First-principles data

[rev-vdW-DF2] ZnPt2LaSi (P4/nmm) (remark: doubtful: it includes the strain energy of another functional's geometry): formation energy = -0.9 eV per atom
[PET-OMat-S (machine-learned potential)] Al2GaIn5As8 (Amm2): formation energy = -0.3 eV per atom
[rev-vdW-DF2] Zr4N4At3I (Fmm2): formation energy = -1.5 eV per atom
[HSE06+D3(BJ)] ZrSe5 (Cmcm): formation energy = -0.8 eV per atom
[PET-OMat-S (machine-learned potential)] Pt3Co7Fe4 (P4mm): formation energy = -0.1 eV per atom
[r²SCAN+D3(BJ)-ATM] Pt2SnO6 (C2/m), two-dimensional (2D) nanosheet, 1L: formation energy = -0.9 eV per atom
[WC] V4GaS8 (F-43m) (remark: doubtful: it includes the strain energy of another functional's geometry): formation energy = -1.0 eV per atom
[PET-MAD-S 1.6 (machine-learned potential)] Mo2WTa3 (P4/mmm): formation energy = -0.2 eV per atom
[rSCAN] SnGe2Si5 (P-42m) (remark: doubtful: it includes the strain energy of another functional's geometry): formation energy = 0.1 eV per atom
[SG4] Tl3Cs2Cl5 (C2/m) (remark: doubtful: it includes the strain energy of another functional's geometry): formation energy = -1.3 eV per atom
[vdW-DF3-opt1] Cs2AsP2 (C2/m): formation energy = -0.5 eV per atom
[LDA] chalcopyrite ZnGeP2 (I-42d): formation energy = -0.2 eV per atom; vs experiment: formation enthalpy = -96.7 kJ/mol